## RhSr3Ba3Sb2 (No. 189)
DFT-r2SCAN results
incompressibility: 29 GPa

## Ag5Hg2In5S12O48 (No. 3)
DFT-HSE06 results
ΔE_f: -1.30 eV atom⁻¹

## GaZn23Ni34NaGe5 (No. 65)
DFT-r2SCAN results
G: 65 GPa
Young's modulus of elasticity: 173 GPa

## Ta16Al7BeO48 (No. 65)
r2SCANh results
remark: the magnetic order is undecided
largest site-resolved magnetic moment: 0.19 Bohr magnetons
net magnetization: 0.02 T
energy change from FM to the most stable non-FM ordering: -7 meV per magnetic atom

## Gd8Si4O19 (No. 1)
DFT-HSE06 results
calculated band-gap energy (incl. SOC): 4.04 eV

## antiperovskite Ca3SnO (Pm-3m)
DFT-r2SCAN results
incompressibility: 60 GPa

## BaMgF4 (barium magnesium tetrafluoride) (No. 36)
r2SCAN+rVV10 results
density: 4.63 g/cm^3
decomposition energy ΔE_d (compound minus competing phases): 8 meV atom⁻¹
cohesive energy per atom: 5.33 eV atom⁻¹
experimental value: density 4.5 g/cm³

## Sc2B3C (No. 63)
DFT-r2SCAN results
density: 3.59 g/cm^3
decomposition energy ΔE_d (compound minus competing phases): 77 meV atom⁻¹
cohesive energy per atom: 6.44 eV atom⁻¹
density of states at the Fermi level: 0.20 per eV per atom

## Li2SiTeSe2 (Cmc21)
the study of doping limits (r2SCAN+rVV10, against HSE06's band edges) results
p-type pinning level E_pin − E_VBM: 0.60 eV
CBM energy minus n-type Fermi-level pinning energy: 0.70 eV
lesser of the p-type doping limit above E_V and the n-type doping limit below E_C: 0.60 eV

## Zr5Sr2N8 (No. 12)
DFT-r2SCAN results
calculated band gap: 1.47 eV

## Ta6Hf2C7 (No. 212)
DFT-r2SCAN results
density: 13.89 g/cm^3
decomposition energy ΔE_d (compound minus competing phases): -6 meV atom⁻¹
cohesive energy per atom: 8.42 eV atom⁻¹
density of states at the Fermi level: 0.20 per eV per atom

## AlCoSi (No. 62), (201) face, NSP calculation
DFT-r2SCAN results
remark: perhaps lowered by a distortion
surface energy per unit area: 1.23 J/m2